| Crystal | System | Functional | Remark | Result |
|---|---|---|---|---|
| amorphous In-Ga-Zn oxide (In:Ga:Zn = 1:1:2) | O atom (bonded to 1 In and 2 Zn; 3.55 Å from the defect) at interstitial H (charge -1; as a hydroxyl; nearest metals In at 2.5 Å, In at 2.6 Å, Zn at 2.6 Å, Zn at 2.8 Å and In at 2.9 Å) | HSE06 on r2SCAN geometries | such values missed their lab check; a learned potential made the glass; metals trap two of the electrons, and in HSE06 such forms are almost never as stable as charge +1 | ¹⁷O quadrupole coupling constant (C_Q) -2.18 MHz |
| H-covered Si(001)-2×1 with unrebonded SB steps | reaction H* + H* → H2(g) (recombinative desorption) at two neighbouring atoms of a step's edge (Ge-H and Ge-H), 4.73 nm² cell | r2SCAN+rVV10 | - | ZPE correction to the barrier -0.06 eV |